First-principles data

MACE-MPA-0 (machine-learned potential) gives the SrLaNiO4(100) surface (#107) (7.6 Å film) a surface formation energy of 1.05 J m⁻². r2SCAN predicts that the NaNiO2(010) surface (#59) (11.3 Å film) (remark: doubtful: a missing or small moment may come from starting with too little spin, or none) has a surface formation energy of 0.24 J m⁻². r2SCAN+rVV10 predicts that the orthorhombic SrNbO3(100) surface (5.7 Å film) has a surface formation energy of 1.51 J m⁻². r2SCAN predicts that the V3W(001) surface (#63) (8.5 Å film) has a surface formation energy of 2.85 J m⁻². PBEsol gives the ordered MgIn0.8Al0.2(110) surface (#123) (4.5 Å film) a surface formation energy of 0.72 J m⁻². HSE06 predicts that the V3W5(110) surface (#123) (10.9 Å film) (remark: doubtful: it includes the strain energy of another functional's geometry) has a surface formation energy of 3.47 J m⁻². optB88-vdW gives the WRu2Zn(110) surface (#123) (4.3 Å film) (remark: doubtful: it includes the strain energy of another functional's geometry) a surface formation energy of 2.34 J m⁻². HSE06 predicts that the CaIrB(110) surface (#12) (10.9 Å film) (remark: doubtful: it includes the strain energy of another functional's geometry) has a surface formation energy of 1.18 J m⁻². PBEsol predicts that the TlCu3S2(110) surface (#12) (10.9 Å film) has a surface formation energy of 0.39 J m⁻². AM05 gives the Ca8PtIn2(001) surface (#12) (6.7 Å film) (remark: doubtful: it includes the strain energy of another functional's geometry) a surface formation energy of 0.79 J m⁻². LDA gives the Al2Ge2O7(001) surface (#15) (9.1 Å film) (remark: doubtful: it includes the strain energy of another functional's geometry) a surface formation energy of 1.33 J m⁻². r2SCAN+D4 predicts that the (110) surface of Sr2Ca (I4/mmm) (11.6 Å film) has a surface formation energy of 0.42 J m⁻².